DFT results

crystal & case & method & remark & result \\
\hline
2H-aluminium nitride & complex of an oxygen dopant on a nitrogen site and a zirconium dopant on an aluminum site, charge -2, atom: Zr with 1 O at 2.10 Å and 4 N at 2.14 to 2.94 Å, part of the defect & r2SCAN ΔSCF & such values missed their lab check, which had only other elements & ΔEB(Zr 3d) relative to Zr_Al (q = +1) -3.38 eV; initial-state term of ΔEB(Zr 3d) (reference: Zr on the Al site, defect charge +1) -2.68 eV; final-state component of the Zr 3d CLS (vs. Zr_Al with q = +1) -0.70 eV \\
amorphous ZrO2 on amorphous Al2O3 & Zr atom (bonded to 6 O at 1.98 to 2.79 Å; 2.3 Å from the defect's centre; 1.7 Å into the amorphous ZrO2 from the interface) at an O vacancy (charge +2; 1.8 Å into the amorphous ZrO2 from the interface) in a stack & r2SCAN ΔSCF on HSE06 geometries & atoms' shifts narrowly missed their lab check; one small model of the interface; includes a wider rearrangement of the stack & defect-induced shift in the Zr 3d binding energy of the same atom 0.52 eV \\
orthorhombic Hf0.5Zr0.5O2 between W(001) electrodes with 6.0 more O per nm² & Zr atom (bonded to 6 O at 2.04 to 2.25 Å; 3.4 Å from the defect's centre; 3.1 Å into the orthorhombic Hf0.5Zr0.5O2 from the electrode's outer plane that the polarization points towards) at C on O's site (in the electrode's outer plane that the polarization points towards) in a stack & LAK ΔSCF on r2SCAN geometries & atoms' shifts narrowly missed their lab check; one small model of the interface; the stack has a lower, rebuilt form; atoms move off their sites; without the defect, a final state screened by an electron from the metal, up to 1 eV under the poorly screened one; a final state screened by an electron from the metal, up to 1 eV under the poorly screened one & defect-induced shift in the Zr 3d binding energy of the same atom 0.01 eV \\